Calculated properties

compound & symmetry & case & experiment & theory & remark & result \\
\hline
Al2B4N5As & #146 & Ge dopant on an Al site (site 2 of 2), 1 in 8 & - & hybrid DFT (HSE06) & - & calculated largest energy gap near the Fermi level 3.749 eV; calculated energy gap between occupied and unoccupied states 0.000 eV; total magnetization of the cell 1 μ_B; highest spin magnetic moment among all atomic sites 0.063 μ_B \\
Zr2S3Se & #31 & atomically thin sheet, 1 layer & - & DFT (r2SCAN) & - & EA 5.26 eV \\
Hf6Rh8NiPt & I4/mmm & - & - & AM05 & doubtful: it includes the strain energy of another functional's geometry & alloy formation enthalpy from the P4/mmm parent compounds Hf3Rh4Ni and Hf3Rh4Pt -15.14 meV per atom \\
CoAl3 & #2 & - & - & DFT (r2SCAN) & - & density of states within about 0.4 eV of the Fermi energy 0.262 states/eV per atom \\
Y6P5As & #12 & (010) slab, 17.9 Å film & - & PET-OMAD-S (machine-learned potential) & - & surface energy σ 1.63 J m⁻² \\
Ag2ZnIn & #139 & (100) slab, 8.3 Å film & - & hybrid DFT (HSE06) & - & calculated VBM–CBM gap 0.00 eV \\
BaCa2LaNi & #123 & - & - & DFT (r2SCAN) & - & density of states within about 0.4 eV of the Fermi energy 0.893 states/eV per atom \\
Ta3W2N5 & Amm2 & neutral N vacancy (site 3 of 5), 50-atom cell & - & DFT (r2SCAN) & - & mean outward relaxation of the nearest neighbours around the defect -0.012 Å; max. displacement of host atoms 0.039 Å \\
Ru3CuAl6 & #5 & - & - & DFT (r2SCAN) & - & unit cell dimension a 4.342 Å; unit cell dimension b 14.38 Å; c-axis lattice parameter 4.341 Å \\
KHBr2 & #140 & (100) slab, 3.6 Å film & - & DFT (PBEsol) & - & ionization potential 6.82 eV \\
Sc2Pt4ZnSi3 & #115 & neutral native Pt interstitial, 30-atom cell, from the pure elements & - & MACE-MPA-0 (machine-learned potential) & - & formation energy E_f -0.11 eV \\
Y2V2O7 & #227 & - & - & MS0 & doubtful: the average over energy may be far from the value at the Fermi level itself, and can even change the other way & density of states within about 0.4 eV of the Fermi energy 0.122 states/eV per atom \\
Co2AlSi2 & #164 & Au dopant on an Al site, 1 in 6 & - & r²SCAN+rVV10 & - & density of states within about 0.4 eV of the Fermi energy 0.370 states/eV per atom \\
AsSeCl & - & neutral As antisite on the Se site in a sheet, 36-atom cell & - & hybrid DFT (HSE06) & - & work function 6.03 eV \\
kesterite Cu2ZnGeS4 & - & Cr dopant on a Ge site, 1 in 4 & - & hybrid DFT (HSE06) & doubtful: it includes the strain energy of another functional's geometry & substitutional energy 0.19 eV \\
Al3B2As5 & #44 & (100) slab, 3.7 Å film & - & GAM & - & EA 3.78 eV \\
PdGeS & #29 & neutral vacancy on the Ge sublattice, 24-atom cell, from the pure elements & - & DFT-LDA & doubtful: it includes the strain energy of another functional's geometry & formation energy E_f 3.44 eV \\
La6OsI10 & #2 & neutral vacancy on the La sublattice (site 2 of 3), 34-atom cell, from the pure elements & - & hybrid DFT (HSE06) & - & formation energy E_f 2.61 eV \\
Nb6WPt & #139 & (100) slab, 11.4 Å film & - & SOGGA & - & density of states within about 0.2 eV of the Fermi energy 0.998 states/eV per atom \\
Ga5Al3N8 & #160 & Eu dopant on an Al site (site 2 of 3), 11.1% Eu & - & PBE0 & - & total magnetization of the cell 6 μ_B; highest spin magnetic moment among all atomic sites 5.948 μ_B \\
PbClI & P4/nmm & (100) surface, 14.2 Å film & - & r²SCAN+rVV10 & - & EA 3.55 eV \\
MoSe2 & #205 & - & MoSe2 (P63/mmc): formation enthalpy = -234.4 kJ/mol, or -0.8098 eV/atom (298 K, fluorine combustion calorimetry) & SevenNet-l3i5 (machine-learned potential) & - & E_form -0.24 eV/atom \\
orthorhombic CaVO3 & - & Au dopant on a vanadium site, 1 in 8 & - & DFT (r2SCAN) & - & density of states within about 0.4 eV of the Fermi energy 0.306 states/eV per atom \\
IrRh2Pt & #123 & (110) slab, 3.8 Å film & - & TM & doubtful: it includes the strain energy of another functional's geometry & surface energy σ 3.03 J m⁻² \\
MgSc2Ni & #123 & - & - & PET-OMat-S (machine-learned potential) & - & Hill shear modulus 31.76 GPa; Hill Young's modulus EH 81.35 GPa; c11 125.0 GPa; c12 40.96 GPa; c13 49.11 GPa; c33 61.56 GPa \\
La2TiN2Te2 & #139 & - & - & hybrid DFT (HSE06) & - & unit cell dimension a 4.150 Å; c-axis lattice parameter 17.57 Å; density ρ 6.681 g/cm3; mean nearest-neighbor separation 2.513 Å; mean shortest distance from Te to any other atom 3.008 Å \\
Sr2Ir3O8 & #12 & S dopant on an O site (site 3 of 3), 1 in 16 & - & DFT (r2SCAN) & doubtful & density of states within about 0.4 eV of the Fermi energy 0.347 states/eV per atom \\
YPtP & P-6m2 & - & - & DFT (PBEsol) & - & E_form -1.42 eV/atom \\
Fr2AgSbCl6 & Fm-3m & neutral Cl interstitial, 30-atom cell & - & hybrid DFT (HSE06) & - & max. displacement of host atoms 0.718 Å \\
NaAg3HfS4 & #215 & neutral vacancy on the Hf sublattice, 36-atom cell, from the pure elements & - & DFT (PBEsol) & doubtful & formation energy E_f 7.75 eV \\
TaMnPt2 & #139 & - & - & PBEsol+SOC & - & density of states within about 0.2 eV of the Fermi energy 0.581 states/eV per atom; highest spin magnetic moment among all atomic sites 2.764 μ_B; maximum absolute local orbital moment 0.023 μ_B \\
Ti4In2CO & #164 & B dopant on a C site, 1 in 4 & - & mBEEF & - & density of states within about 0.4 eV of the Fermi energy 0.584 states/eV per atom \\